DFT results

formula & symmetry & system & method & remark & result \\
\hline
L12 AgPt$_{3}$ & - & (111)-oriented surface, 6.8 Å thick film & RPBE & - & density of states within about 0.2 eV of the Fermi level 1.119 states/eV per atom \\
FeRu & P4/mmm & - & LDA & doubtful & density of states within about 0.2 eV of the Fermi level 1.338 states/eV per atom; mean Fermi velocity 4.484 10⁵ m/s \\
MoGeSi & I4mm & (110) surface, 7.0 Å film & PBEsol & - & density of states within about 0.2 eV of the Fermi level 0.741 states/eV per atom \\
Nb & - & thin film exposing the (001) face, t ≈ 12 Å, outermost Nb atoms replaced with Ti & PBEsol & - & density of states within about 0.2 eV of the Fermi level 1.303 states/eV per atom \\
CdSnAs$_{2}$ & R-3m & - & RPBE & - & density of states within about 0.2 eV of the Fermi level 0.545 states/eV per atom; mean Fermi velocity 7.725 10⁵ m/s \\
Ba$_{2}$N & R-3m & - & PBEsol & - & density of states within about 0.2 eV of the Fermi level 0.636 states/eV per atom; mean Fermi velocity 2.944 10⁵ m/s \\
CoRu & Cmcm & - & LDA & - & density of states within about 0.2 eV of the Fermi level 1.267 states/eV per atom; mean Fermi velocity 2.575 10⁵ m/s \\
Bh-ordered CoPt & - & (11-20)-oriented surface, 5.4 Å thick film & LDA & - & density of states within about 0.2 eV of the Fermi level 1.577 states/eV per atom; spin polarisation near the Fermi level -67.85 %; largest spin moment on one atom 1.926 μB \\
TiMo & - & (010) film, about 12 Å thick ({110} on the underlying cubic axes), with Ta for the outermost Ti & optB88-vdW & - & density of states within about 0.2 eV of the Fermi level 1.101 states/eV per atom \\
Ta$_{5}$As$_{4}$ & I4/m & (110)-oriented surface, 6.9 Å thick film & PBE & - & density of states within about 0.2 eV of the Fermi level 0.453 states/eV per atom \\
Ag$_{2}$In$_{5}$ & C2/m & - & PBEsol & - & density of states within about 0.2 eV of the Fermi level 0.390 states/eV per atom; shear modulus (Hill average) 5.03 GPa; Young's modulus (Hill average) 14.64 GPa; Poisson's ratio (Hill average) 0.455; longitudinal speed of sound in a polycrystal 2.696 km/s; transverse speed of sound in a polycrystal 0.771 km/s \\
tetragonal Fe$_{2}$As & P4/nmm & (100)-oriented surface, 5.5 Å thick film & PBE & - & density of states within about 0.2 eV of the Fermi level 0.807 states/eV per atom; spin polarisation near the Fermi level -15.05 %; largest spin moment on one atom 2.584 μB \\
TaWMo & Fmm2 & (010)-oriented surface, 9.2 Å thick film & PBE & - & density of states within about 0.2 eV of the Fermi level 0.738 states/eV per atom \\
Fe & - & thin film exposing the (0001) face, t ≈ 10 Å, outermost Fe atoms replaced with Co & r2SCAN & - & density of states within about 0.2 eV of the Fermi level 1.056 states/eV per atom; spin polarisation near the Fermi level -75.20 %; largest spin moment on one atom 2.679 μB \\
B1 InSe & - & (110)-oriented surface, 4.2 Å thick film & r2SCAN & - & density of states within about 0.2 eV of the Fermi level 0.442 states/eV per atom \\
CuO & P4$_{2}$/mmc & - & BLYP+U & - & density of states within about 0.2 eV of the Fermi level 0.501 states/eV per atom; mean Fermi velocity 3.377 10⁵ m/s \\
YFeNiSi$_{2}$ & I-4m2 & (100)-oriented surface, 3.8 Å thick film & PBEsol & doubtful & density of states within about 0.2 eV of the Fermi level 0.857 states/eV per atom \\
InTe & - & thin film exposing the (001) face, t ≈ 9 Å, outermost In atoms replaced with Zn & RPBE & - & density of states within about 0.2 eV of the Fermi level 0.350 states/eV per atom \\
PtGe & - & thin film exposing the (010) face, thickness: approx. 7 Å & r2SCAN & - & density of states within about 0.2 eV of the Fermi level 0.416 states/eV per atom \\
ZrWC$_{2}$ & P-6m2 & (11-20)-oriented surface, 4.6 Å thick film & PBEsol & - & density of states within about 0.2 eV of the Fermi level 0.805 states/eV per atom \\
Ti2CrN3 & Immm & - & PBE & - & density of states within about 0.2 eV of the Fermi level 0.375 states/eV per atom; spin polarisation near the Fermi level -17.24 %; largest spin moment on one atom 1.954 μB \\
Ti$_{3}$MoSi$_{2}$C$_{6}$ & C2 & (100)-oriented surface, 9.7 Å thick film & PBEsol & - & density of states within about 0.2 eV of the Fermi level 0.277 states/eV per atom \\
Al$_{2}$Cu & P-3m1 & (10-10)-oriented surface, 9.8 Å thick film & PBEsol & doubtful & density of states within about 0.2 eV of the Fermi level 0.361 states/eV per atom \\
TaN & P-6m2 & (11-20)-oriented surface, 8.7 Å thick film & PBE & - & density of states within about 0.2 eV of the Fermi level 0.532 states/eV per atom \\